DFT results

formula	system	theory	remark	result
a free-standing (001) film of 6 cation layers cut from polar orthorhombic (Pca21) HfO2	polar axis c, with 1 × (Cl⁻ added on the positive face and H⁺ added on the negative face) per 26 Å² cell	HSE06 on r2SCAN+rVV10 geometries	not checked against measurements; sensitive to the arrangement of H; the k-mesh can miss a band edge	E$_{vac}$ − E$_{CBM}$(bulk) at the positive polar face 1.85 eV; electron affinity χ of the negatively poled surface, referenced to the bulk conduction band minimum 1.39 eV
freestanding ZrO$_2$ membrane with (010) faces and 6 cation layers, derived from the monoclinic P21/c polymorph	with 3 H2O taken up on each face per 27 Å² cell	HSE06 on r2SCAN+rVV10 geometries	not checked against measurements; some molecules are loosely bound and turn easily; sensitive to the arrangement of H; the k-mesh can miss a band edge	electron affinity (EA) based on the bulk conduction band edge, averaged over the top and bottom surfaces 1.31 eV
freestanding Hf$_{0.5}$Zr$_{0.5}$O$_2$ membrane with (011) faces and 8 cation layers, derived from the monoclinic P21/c polymorph	Hf and Zr in alternate planes, with 3 × (O replaced by NH) on each face per 38 Å² cell	r2SCAN+rVV10	not checked against measurements; sensitive to the arrangement of H; the k-mesh can miss a band edge	electron affinity from the bulk band edge for the surface with the higher vacuum level 1.38 eV; bulk-based EA of the surface with the lower E$_{vac}$ 1.35 eV